Computed values

1. Cd3Zn5S8 (P3m1): DFT-r2SCAN m_e* 0.18 mₑ
2. SiSn (Pmma, no. 51), +3.6% biaxial strain in the (001) plane, other dimensions held: DFT-r2SCAN strain energy E_s 28.69 meV/atom, average in-plane normal stress (+ tensile, − compressive) 4.382 GPa
3. lithium lanthanum telluride LiLaTe2 (R-3m, no. 166): SevenNet-l3i5 (machine-learned potential) (remark: without LO-TO splitting) highest phonon wavenumber at q = 0 (without LO–TO splitting) 171 1/cm
4. BaGeF6 (R-3): DFT (LDA) (remark: doubtful: it includes the strain energy of another functional's geometry) enthalpy of formation -3.26 eV per atom
5. magnesium gallium selenide MgGa2Se4 (P-42m, no. 111): MS2 m_e* 0.18 mₑ
6. Au3Cu (Cmmm): MS-PBEl (remark: doubtful: it includes the strain energy of another functional's geometry) enthalpy of formation -0.01 eV per atom; vs experiment: Au3Cu (phase not stated): formation enthalpy = -16.1 kJ/mol (298 K)
7. AsIn2P (C2/m, no. 12): HISS+SOC computed energy band gap 0.00 eV
8. aluminum indium gallium nitride Al2InGaN4 (Amm2, no. 38): DFT-r2SCAN enthalpy of formation -0.92 eV per atom
9. CClLa2 (R-3m, no. 166): LDA (VWN) N(E) within ~0.2 eV of E_F 0.422 states/eV per atom, ⟨v_F⟩ 4.582 10⁵ m/s
10. Hf3Ru2Ni intermetallic (P4/mmm, no. 123): SOGGA N(E) within ~0.2 eV of E_F 0.671 states/eV per atom
11. BCu2GaSe3Te (P1, no. 1): DFT-PBEsol (remark: doubtful) direction-averaged optical dielectric constant 11.59, mean long-wavelength refractive index 3.404
12. Ti3Cu2Zn (P4/mmm), on the lattice of Sc3Cu2Zn: DFT-PBEsol N(E) within ~0.2 eV of E_F 1.005 states/eV per atom, spin polarization near E_F -20.13 %, largest local magnetic moment (spin contribution) 0.822 μ_B
13. Y2AuZn intermetallic (P4/mmm, no. 123): DFT-PBEsol enthalpy of formation -0.62 eV per atom
14. magnesium molybdenum nitride Mg3MoN4 (Pmn21, no. 31): PET-OMAD-S (machine-learned potential) (remark: without LO-TO splitting) highest phonon wavenumber at q = 0 (without LO–TO splitting) 886 1/cm
15. BiSbSc2 (P63/mmc, no. 194), +1.5% biaxial strain in the (0001) plane, other dimensions held: DFT-r2SCAN (remark: without LO-TO splitting) highest phonon wavenumber at q = 0 (without LO–TO splitting) 245 1/cm
16. Au2AgCu (Immm): SevenNet-0 (machine-learned potential) average volume per atom 16.6 Å^3/atom